Formula & Space group & Method & Result \\
\hline
Pd2AuZn & I4/mmm & DFT-r2SCAN & bulk modulus K 162 GPa \\
O6 Sr2 W1 Y1 & P2$_1$/c & r²SCAN+U & absolute difference between majority- and minority-spin VBM energies 2.54 eV; absolute difference between majority- and minority-spin CBM energies 0.39 eV \\
Ni1 Ru1 Sc1 Si2 & I-4m2 & DFT-r2SCAN & optical absorption per unit volume of a small spherical particle in water between 400 and 700 nm 19 μm²/μm³; optical absorption per unit volume of a small spherical particle in water between 700 and 1350 nm 5.1 μm²/μm³ \\
NaLiPbCl4 & Imma & r²SCAN+rVV10 & m$_e$* 0.91 m₀ \\
Ag2Zn3Al7 & P2/m & DFT-r2SCAN & L* value 93; CIE 1976 a* coordinate 0.00; CIE b* 0.00; colour coordinate C* (CIELAB) 0.00 \\
ordered Hf$_{0.75}$Zr$_{0.25}$Pt$_3$ & P4/mmm & DFT-r2SCAN & real part of the dielectric function at 633 nm 12; imaginary dielectric function ε$_2$(633 nm) 43 \\
C$_9$H$_{11}$CuNO$_3$ & P-1 & r²SCAN+rVV10 & V$_{zz}$ at the N nucleus -5.41 ×10²¹ V/m²; nitrogen electric field gradient (EFG) asymmetry parameter 0.05; N NQCC (absolute value) 2.68 MHz; highest nuclear quadrupole resonance frequency of nitrogen 2.04 MHz; V$_{zz}$ at the Cu nucleus -6.96 ×10²¹ V/m²; copper electric field gradient (EFG) asymmetry parameter 0.32 \\
Li4 P2 Pd1 S8 & P-1 & DFT-r2SCAN & distance to the convex hull 24 meV/atom; E$_{coh}$ 3.59 eV per atom; mass density 2.41 g/cm3 \\